Calculated properties

- OH-terminated amorphous SiO₂ (4.1 OH nm⁻²), band of the Si-O stretch of OH bonded to Si (mixed with the bend of OH bonded to Si; motion of the slab's own bonds; the lower in wavenumber of 2 such; one mode per cell) at the reacting site after the step O-H* + O-Ru(EtCp)* → (O)2Ru* + EtCpH (earlier: Ru(EtCp)(dmpd) binds at O-H and loses dmpd as Hdmpd; dmpd = 2,4-dimethylpentadienyl), 1.5 nm² cell: rev-vdW-DF2 (remark: one small patch, and a learned potential made the glass; the product may have lower forms) mean length of the bonds involved in the stretch 1.682 angstrom
- (001)-oriented fluorinated monoclinic HfO₂ with 7.6 bridging F per nm², recoil ejection of Hf from the surface, kick 50° from the outward normal at a random open azimuth to the Hf atom, which has 4 Hf-O and 2 Hf-F bonds to the surface and lies 1.13 Å below the highest atom, 1.06 nm² cell at 0 K, one trajectory after a recoil of 36.23 eV, the departing fragment being the kicked atoms with any ligands that hung on them, less any that have broken away: r²SCAN molecular dynamics (remark: may be off, as the trajectory didn't conserve energy well) E_kin,n of the outgoing fragment at 117.59 fs 2.74 eV, E_kin,n of the outgoing fragment at 152.63 fs 1.70 eV, E_kin,n of the outgoing fragment at 193.41 fs 1.90 eV
- PZO (PbZrO₃) (Pbam, no. 55), Ce-on-Zr substitution: DFT (r2SCAN) (remark: this charge state isn't settled) d_min(Ce–O), q = +1 2.18 angstrom, Ce off-site displacement, q = +1 0.03 angstrom, d_min(Ce–O), q = 0 2.18 angstrom, Ce off-site displacement, q = 0 0.02 angstrom, d_min(Ce–O), q = -1 2.25 angstrom, Ce off-site displacement, q = -1 0.06 angstrom
- clean, dimerized Si₀.₅Ge₀.₅(100) with p(2x2) dimer buckling, C atom (in C2H5; bonded to 2 H and C, and to Si of the surface) of reacted GaEt3 (split into C4H10Ga (on Ge) and C2H5 (on Si)), coverage 0.82 per nm²: r²SCAN on r²SCAN+rVV10 geometries (remark: one random arrangement of the alloy; other products may be lower) Bader effective charge of carbon in the ground state -0.68 e, atoms-in-molecules (AIM) charge on C with the core vacancy present and its charge counted -1.36 e, gain in QTAIM electron population of the adsorbate due to the core hole (exaggerates the charge transfer) 0.25
- cyclo[CH(CH₃)CH₂N(CH₃)₂SiHO]* → SiHOCH(CH₂N(CH₃)₂)(CH₃)* on Ni(111): harmonic transition-state theory on RPBE//rev-vdW-DF2 (remark: only an estimate, as no saddle converged) log10 of the forward rate constant in s⁻¹ at 200 °C 6.0, log10 of the forward rate constant in s⁻¹ at 300 °C 7.2, log10 of the forward rate constant in s⁻¹ at 400 °C 8.0, log10 kr (s⁻¹) for the reverse reaction at 300 °C 13.1
- bilayer of GaSe-type GaInS2 (S-Ga-In-S from the bottom) in AbbA CaaC stacking, sites lettered from the bottom, anions in capitals: DFT (LDA) (remark: not checked against measurements) total energy minus that of the AbbA BccB stacking sequence 4.49 meV per unit cell, vertical distance between the nearest atomic planes of adjacent layers 2.918 angstrom, dipole potential step (upper vacuum relative to lower vacuum) -726.3 mV, in-plane rigid-layer mode frequency 15.7 cm^-1, layer-breathing mode (LBM) frequency for rigid layers 28.3 cm^-1
- unsupported (101) nanosheet comprising 8 cationic layers of orthorhombic Pbcn-Hf₀.₅Zr₀.₅O₂, indexed on a 4.9 × 5.7 × 5.2 Å cell, Hf and Zr in alternate planes, with 2 H2O taken up on each face per 41 Å² cell: r²SCAN on r²SCAN+rVV10 geometries (remark: not checked against measurements; it may have no barrier to the lower form; sensitive to the arrangement of H; only metastable) magnitude of the vacuum-level offset between the two faces 0.12 eV
- amorphous phase of In-Ga-Zn-O with 3:2:1 cation stoichiometry, O atom (bonded to 1 In, 1 Ga and 1 Zn; 2.61 Å from the defect) at interstitial H (charge -1; as H on metal; nearest metals In at 1.8 Å, In at 2.2 Å, Zn at 2.8 Å, In at 3.2 Å and Ga at 3.4 Å): HSE06 on r²SCAN geometries (remark: such values missed their lab check; a learned potential made the glass; usually not the lowest form at this charge) ¹⁷O quadrupole coupling C_Q (eQV_zz/h) 5.90 MHz
- pristine (110) surface of rutile TiO₂, ordered monolayer of the phosphonic acid C12H24F3O3P (R-PO(OH)2 → RPO3H* + H*, R = 12,12,12-trifluorododecyl, H* on a surface anion), 3.92 molecules per nm², 3 per cell: rev-vdW-DF2 (remark: this kind of calculation missed its lab check; sensitive to the slab's thickness; such changes were mostly too negative; not every molecule is bonded to the surface; protons moved, so the layer isn't quite the equation's product) ΔΦ (vacuum level shift, no band bending) -0.25 eV
- surface reaction SiH₂Cl₂* → SiHCl₂* + H* on silicon-terminated NbSi₂(101̄2) precovered with 7.8 CH₃O/nm², 1.53 nm² cell: RPBE//rev-vdW-DF2 (remark: the saddle has no imaginary mode on a rigid slab; the surface itself rearranges; the layer rearranges into a higher form than its reference, and a lower one may exist; it binds differently on the clean surface) coverage-induced shift of the transition-state energy from its clean-surface value, both relative to the gas phase 2.89 eV
- V2AlC (P63/mmc), Ta migration by the interstitial mechanism: optB86b-vdW on r²SCAN geometries (remark: not checked against measurements) in-plane migration barrier, (001) plane 1.63 eV, Em (3D), upper bound 5.20 eV, highest saddle-point energy along the Ta diffusion path relative to bulk Ta 5.64 eV
- clean InAs(110) surface, surface As atom (bonded to H and 3 In; 0.4 Å below the adsorbate-free surface's top heavy atom) beside the adsorbed product of the step H2 → H* + H* (H2 dissociates at a bond to H), coverage 0.64 per nm²: r²SCAN on r²SCAN+rVV10 geometries (remark: the product may have lower forms) Bader effective charge of arsenic in the ground state -0.35 e, atoms-in-molecules (AIM) charge on As with the core vacancy present and its charge counted -0.40 e
- gas-phase dissociative electron attachment e⁻ + SnMe3(OMe) → SnMe3⁻ + OCH3: CCSD(T)//ωB97X-D3(BJ) (remark: not checked against measurements) thermochemical reaction threshold ΔE(0 K) 2.00 eV
- O vacancy near the amorphous SiO₂/β-Ga₂O₃(2̄01) interface, 5.1 Å into the amorphous SiO2 from interface 1, total charge 0, reaction: Si-Si + H2 → Si-H + H-Si: HISS + transition-state theory with a kT/h prefactor (remark: one path at one site in one model; not checked against measurements) log10(k_rev/s⁻¹) with zero-point energy correction at 125 °C -22.2, log10(k_rev/s⁻¹) with zero-point energy correction at 400 °C -7.6
- V_N + H near the Si₃N₄/Si(001) interface, 2.1 Å into the amorphous Si3N4 from interface 1: hybrid DFT (HSE06) (remark: one site in one model; one charge is only metastable; the glass itself may hold the carrier; includes a wider rearrangement of the stack; its rebonding leaves an atom further out short of a bond; the defect moves or rebonds away from this site; its depth differs with its charge; this method missed its lab check) 0/-2 trap level above the silicon valence band edge 1.95 eV
- an extra Be atom in organosilicate glass (SiCOH) with two methyl groups to three Si, charge 0, mean over cells' lowest sites: PBEsol on r²SCAN geometries (remark: not checked against measurements; the glass is a bond-switching model) dissolution energy relative to bulk Be 0.99 eV, E_sol vs. isolated Be atom -2.99 eV
- interstitial H in amorphous In2O3 (in cells of 150 atoms): DD-PBE0 + transition-state theory with r²SCAN prefactors (remark: a learned potential made the glass; the activation energy is too high, to judge by measurements on In-Ga-Zn oxides) sample-to-sample σ of the diffusion activation energy Ea(D), charge +1, temperature range 100–400 °C 0.15 eV
- monoclinic zirconium dioxide, complex formed by a N-on-O substitution and an Y-on-Zr substitution, charge +1, spin 1/2, on the O site with 3 Zr at a mean 2.09 Å, about C1 symmetry, nucleus: O with 1 N at 1.38 Å and 3 Zr at 2.29 to 2.32 Å, 1.38 Å from the atom with the most spin: hybrid DFT (HSE06) isotropic part of the ¹⁷O hyperfine tensor -13.3 MHz, axial component of the ¹⁷O hyperfine tensor, (A∥ − A_iso)/2 -23.3 MHz, ¹⁷O NQCC -11.5 MHz, asymmetry of the EFG tensor 0.47, atomic spin population (Voronoi partitioning) 0.126 electrons, atomic s spin population ρs (PAW sphere) 0.002 electrons
- amorphous phase of In-Ga-Zn-O with 2:1:1 cation stoichiometry, O atom (bonded to 2 In and 2 Zn; 2.68 Å from the defect) at an O vacancy (charge 0; the missing O was bonded to 2 In, 1 Ga and 1 Zn; nearest metals Ga at 2.2 Å, Zn at 2.2 Å, In at 2.3 Å, In at 2.6 Å and In at 3.0 Å): DFT (r2SCAN) (remark: not checked against measurements; a learned potential made the glass; includes a lasting rearrangement of the glass; with the core hole its sign may differ) O 1s binding energy shift without final-state effects, relative to the O average in the defect-free film 0.23 eV, initial-state ΔBE(O 1s) vs. the same atom without the defect 0.37 eV
- transition state for aqueous cleavage of the Ge-Si bond in the GeH₂(SiH₃)-SiH₃ cluster model of SiGe by HF₂⁻, 1 further explicit water, etchant at 1 mol/L, direct path with no adduct; at this point: Si-F forms, Ge-F forms, Ge-Si breaks and H transfer: B3LYP-D4/C-PCM Ge–Si distance to the leaving group 3.400 angstrom, modulus of the imaginary frequency ωi 459 cm^-1, germanium–fluorine separation along the forming bond 1.861 angstrom, ∠(forming bond, bond to LG) 162 degrees
- elementary step Al(C₂H₅)₃F* → Al(C₂H₅)₃* + F* on D0₂₃-type ZrAl₃(110) with Al termination: optB88-vdW//rev-vdW-DF2 (remark: this method puts whole depositions too far uphill) reaction energy at infinite separation of the adsorbed species 0.15 eV
- SiH₂I₂* → SiHI₂* + H* on the Ni-terminated δ-Ni₂Si(100) surface (b < a < c setting) with 5.7 I/nm² preadsorbed, 1.05 nm² cell: harmonic transition-state theory on RPBE//rev-vdW-DF2 lg(k_rev/s⁻¹) at 300 °C, site-normalised, unit coverages 9.3, log10 of the reactive sticking probability at 300 °C, assuming no blocking by the layer -14.0
- clean TaC(100) surface, etch step XeF2(g) → 2 F (each on 1 Ta) + Xe (on 1 Ta) (XeF2 breaking its Xe-F bond), 1.29 nm² cell: r²SCAN+rVV10 (remark: not checked against measurements) energy of the product relative to the separated reactants -8.07 eV
- monocation [Fe(C₇H₄O₃)(H₂O)₄]⁺ in water solution, octahedral, sextet, ligand bound by 1 carboxyl O and 1 phenolic O; ligand, in any protonation state: salicylate: B3LYP-D4/C-PCM with no outer waters internuclear distance between the most positively charged H and the O bonded to it 0.972 angstrom, ZPVE 513.0 kJ/mol, number of atoms coordinated to Fe 6